When CdCN₂ (space group No. 12) is calculated with HSE06 hybrid DFT, the calculated band gap is 3.63 eV.